Crystal	Case	Method	Instantaneous Ek of O in the surface-normal direction at 5.32 fs [eV]	Instantaneous Ek of O in the surface-normal direction at 11.77 fs [eV]	Instantaneous Ek of O in the surface-normal direction at 20.36 fs [eV]	Instantaneous Ek of O in the surface-normal direction at 29.19 fs [eV]	Instantaneous Ek of O in the surface-normal direction at 43.96 fs [eV]	Instantaneous Ek of O in the surface-normal direction at 58.46 fs [eV]
initially bare cubic TaN(100), then modified (N replaced by O: 5.2 per nm²)	recoil ejection of O from the surface, PKA: outermost O with 2 O–Ta bonds to the surface, E_PKA = 9.127 eV, direction: outward normal, cell: 0.77 nm², temperature: 0 K, one trajectory	r2SCAN molecular dynamics	7.17	4.14	2.32	1.58	1.02	0.79